First-principles data

crystal, symmetry, case, functional, remark, result
Hf3VN4, R-3m, -, DFT (PBEsol), -, lattice parameter along the a axis 3.132 Å; cell parameter along the c axis 30.07 Å
zinc-blende HfC, -, "(1 1 0) surface plane, 3.6 Å film", DFT (PBE), -, conduction band minimum below the vacuum level 3.19 eV
B6N3AsP2, P31m, -, DFT (PBE), doubtful, electron effective mass 0.49 m₀
Na6AsPS4Se4, P1, -, DFT (PBEsol), -, electron effective mass 0.50 m₀
PdNiGe, Amm2, "(010) surface, 11.1 Å film", DFT (PBE), -, calculated VBM–CBM gap 0.00 eV
ScGaN2, R3m, "(11-20) surface plane, 9.9 Å film", r2SCAN meta-GGA, -, IP 4.36 eV
Al2Sn, P6_222, "(0001) surface plane, 13.0 Å film", PBE+D3(BJ), doubtful: it includes the strain energy of another functional's geometry, surface energy per unit area 0.72 J/m2
α-quartz SiO2, -, "nitrogen atom occupying an oxygen lattice site (N(O)), 5.56% N", DFT (PBEsol), doubtful, largest on-site spin moment 0.536 μB
Ni5Pd, C2/m, "(1 0 0) surface plane, 15.1 Å film", MACE-MPA-0 (machine-learned potential), -, surface energy per unit area 2.50 J/m2
GaScY2N4, R-3m, "calcium atom occupying an yttrium lattice site (Ca(Y)), 1 in 8", DFT (PBEsol), -, energy of substitution 2.38 eV
double perovskite WMgBa2O6, -, "neutral oxygen monovacancy (V(O)), 30-atom cell, from the pure elements", r2SCAN meta-GGA, doubtful: it includes the strain energy of another functional's geometry, ΔEf 6.67 eV
HfTi2CN2, P3m1, "neutral nitrogen monovacancy (V(N)) (next to 3 Hf and 3 Ti), 24-atom cell", PW91, -, DOS near EF (about ±0.4 eV) 0.351 states/eV per atom
CsSi, Cmcm, "neutral interstitial nitrogen (N(i)), 36-atom cell, Cs-rich", PET-OMat-S (machine-learned potential), -, ΔEf -0.36 eV
Mo4SSe7, P3m1, "neutral molybdenum monovacancy (V(Mo)) (site 2 of 4), 36-atom cell", rev-vdW-DF2, "doubtful: the moment doesn't fit the electron count, so bands are partly filled on this k-mesh", cell spin magnetic moment 0.625 μB; largest on-site spin moment 0.123 μB
Mn2Sb, P4/nmm, "(1 0 0) surface plane, 3.9 Å film", r2SCAN meta-GGA, not the ground state, DOS near EF (about ±0.2 eV) 0.538 states/eV per atom; spin polarization ratio near the Fermi energy -23.35 %; largest on-site spin moment 3.776 μB
Li2Si2O5, Ccc2, -, r2SCAN meta-GGA, -, calculated largest Eg near the Fermi energy 5.908 eV; calculated gap between the highest occupied and lowest unoccupied levels 5.908 eV